one Ar atom on free-standing monolayer h-BN with a divacancy was studied in r2SCAN+rVV10 (remark: bonds of the sheet break open), where its zero-point energy correction at the permeation transition state relative to the free gas equals 0.041 eV. one Ne atom on free-standing graphene with a ten-atom hole (two fused rings) whose 8 rim atoms each carry one H was studied in r2SCAN+rVV10, where its zero-point energy correction at the permeation transition state relative to the free gas equals 0.010 eV. Within r2SCAN+rVV10, one N2 molecule on free-standing graphene with a divacancy whose 4 rim atoms are replaced by O is found to have a zero-point energy correction at the permeation transition state relative to the free gas of 0.088 eV. one H2O molecule on free-standing monolayer h-BN with a six-atom hole (one ring) whose 6 rim atoms each carry one H was studied in r2SCAN+rVV10, where its zero-point energy correction at the permeation transition state relative to the free gas equals 0.089 eV. an isolated He atom on unsupported monolayer WS2 (1H phase) with one upper-surface S vacancy was studied in r2SCAN+rVV10, where its zero-point energy correction at the permeation transition state relative to the free gas equals 0.119 eV. Within r2SCAN+rVV10, an isolated He atom on unsupported monolayer MoS2 (1H phase) with one upper-surface S vacancy is found to have a zero-point energy correction at the permeation transition state relative to the free gas of 0.105 eV. Within r2SCAN+rVV10, one He atom on free-standing monolayer 1H-WSe2 with two Se vacancies, one in each face and as close as they can be (remark: bonds of the sheet break open) is found to have a zero-point energy correction at the permeation transition state relative to the free gas of 0.091 eV.